Computed values

DFT (LDA) gives a Hg-on-Zn substitution in zinc molybdate (ZnMoO₄) (space group P2/c) (1 of 4 replaced) a computed widest gap near the Fermi level of 1.837 eV and a computed gap between filled and empty levels of 1.837 eV. Experimentally, undoped ZnMoO4 (wolframite, P2/c) has a band gap of 3.22 eV.

DFT-HSE06 predicts that a W-on-Mo substitution (site 1 of 2) in Mo₂Hg₂O₇ (space group P-1) (1 of 8 replaced) has a computed widest gap near the Fermi level of 3.026 eV and a computed gap between filled and empty levels of 3.026 eV.